{"compound": "PtAu₄", "space_group": "I4/m", "method": "r2SCAN", "average QTAIM charge of Pt [e]": -0.11, "average QTAIM charge of Au [e]": 0.03}
{"compound": "NiTi2(PO4)3", "space_group": "R-3c", "method": "r2SCAN+U", "average QTAIM charge of Ni [e]": 1.46, "average QTAIM charge of Ti [e]": 2.34, "average QTAIM charge of P [e]": 3.91, "average QTAIM charge of O [e]": -1.49}
{"compound": "BaCu2In3", "space_group": "P6/mmm", "method": "r2SCAN", "average QTAIM charge of Ba [e]": 1.19, "average QTAIM charge of Cu [e]": -0.34, "average QTAIM charge of In [e]": -0.17}
{"compound": "SrAu₂GaAl", "space_group": "P4/nmm", "method": "r2SCAN", "average QTAIM charge of Sr [e]": 1.43, "average QTAIM charge of Au [e]": -1.66, "average QTAIM charge of Ga [e]": 0.33, "average QTAIM charge of Al [e]": 1.57}